DFT results

r2SCAN meta-GGA predicts that BiCrO3 [C2/c] has a shear modulus μ of 82 GPa and a Young's modulus of 207 GPa.
r²SCAN+rVV10 gives TmRhO3 [Pnma] a shear modulus μ of 82 GPa and a Young's modulus of 218 GPa.
r2SCAN meta-GGA gives BaPdGe2 [Pmmn] a shear modulus μ of 21 GPa and a Young's modulus of 56 GPa.
r2SCAN meta-GGA gives Mg2Fe3Al [No. 166] a shear modulus μ of 53 GPa and a Young's modulus of 133 GPa.
r²SCAN+rVV10 predicts that Mg2CdTe3 [No. 119] has a shear modulus μ of 13 GPa and a Young's modulus of 36 GPa.
r2SCAN meta-GGA predicts that BaSrLaBiO6 [P-1] has a shear modulus μ of 51 GPa and a Young's modulus of 133 GPa.
r2SCAN meta-GGA predicts that CaLaAuSi3 [No. 69] has a shear modulus μ of 56 GPa and a Young's modulus of 137 GPa.
r2SCAN meta-GGA gives HfMoP [No. 189] a shear modulus μ of 129 GPa and a Young's modulus of 322 GPa.
r²SCAN+U predicts that Cu6Mn9O20 [No. 2] has a shear modulus μ of 57 GPa and a Young's modulus of 153 GPa.
r²SCAN+rVV10 gives orthorhombic SiP [Cmc21] a shear modulus μ of 25 GPa and a Young's modulus of 61 GPa.
r2SCAN meta-GGA predicts that K2Mo2O7 [No. 2] has a shear modulus μ of 16 GPa and a Young's modulus of 41 GPa.
r2SCAN meta-GGA gives KAg2As2 [No. 139] a shear modulus μ of 24 GPa and a Young's modulus of 64 GPa.